Computed values

Calculations on a surface Al atom (bonded to 3 N, and to O of the adsorbate; level with the adsorbate-free surface's top heavy atom) beside intact adsorbed HCOOH on clean AlN(10-10) slab (surface coverage 1.08 nm⁻²) with r2SCAN+rVV10 (remark: at best metastable, as a reacted form is lower) yield a shortest bond length Al-N of 1.86 Å, a longest bond length Al-N of 1.92 Å and a bond length Al-O (to the adsorbate) of 1.76 Å.